Calculated properties

Ag3V [P6_3/mmc] / HSE06 hybrid DFT / maximum site-projected spin moment: 2.903 μB
Pt6CrV [P-6m2] / HISS (remark: doubtful: the cells may be in different spin or electronic states, so their differences needn't come from the stated change) / DOS within ~0.2 eV of EF: 0.474 states/eV per atom
PbFeCa2O6 [I4/m], at the lattice parameters of Sr2FePbO6 / PBEsol+DMFT / largest persistent d-electron local moment in the paramagnet: 3.486 μB / largest instantaneous d-shell moment m_inst: 3.683 μB
In2CrO6 [I-42m] / r2SCAN meta-GGA / formation energy per atom: -1.71 eV atom⁻¹